Simulation summary

Formula & Space group & Functional & Result \\
\hline
SrTaON2 & C2/m & DFT-r2SCAN & gap slope with pressure 9.7 meV/GPa; theoretical gap slope with log volume -1.18 eV; hydrostatic bulk modulus 122 GPa \\
C10H20Cl2CuN4O10 & P-1 & r2SCAN+rVV10 & electrons per atom (filled shells, N 2p) 3.5; band centre from the valence band top (filled shells, N 2p) -5.29 eV; electrons per atom (filled shells, H 1s) 0.5; band centre from the valence band top (filled shells, H 1s) -6.16 eV; electrons per atom (filled shells, Cu 3d) 9.3; band centre from the valence band top (filled shells, Cu 3d) -2.04 eV \\
Ba-Pt-Zn compound Ba2Pt3Zn5 & Ibam & DFT-r2SCAN & colour CIELAB (L*) 81; colour CIELAB (a*) 1; colour CIELAB (b*) 7; colour CIELAB (C*) 7 \\
Fe-Pd-Pt compound Fe2Pd3Pt & Cmmm & DFT-r2SCAN & log moment slope with log volume 0.35; hydrostatic bulk modulus 192 GPa \\
RbTlGeSeS2 & C2/m & r2SCAN+rVV10 & electrons per atom (filled shells, Rb 4p) 6.0; band centre from the valence band top (filled shells, Rb 4p) -10.53 eV; electrons per atom (filled shells, Tl 6s) 1.9; band centre from the valence band top (filled shells, Tl 6s) -4.05 eV; electrons per atom (filled shells, Tl 6p) 1.0; electrons per atom (filled shells, Ge 4s) 1.2 \\
Sr2ZnSbO6 & I4/m & DFT-r2SCAN & colour CIELAB (L*) 17; colour CIELAB (a*) 8; colour CIELAB (b*) -15; colour CIELAB (C*) 17 \\
Na2Al2As3 & P21/c & DFT-r2SCAN & mean electron mass 0.47 m_e \\
PdZr2Se6 & C2/m & r2SCAN+rVV10 & electrons per atom (filled shells, Pd 4d) 8.9; band centre from the Fermi level (filled shells, Pd 4d) -2.85 eV; electrons per atom (filled shells, Zr 4d) 2.8; electrons per atom (filled shells, Se 4p) 4.3; band centre from the Fermi level (filled shells, Se 4p) -2.54 eV \\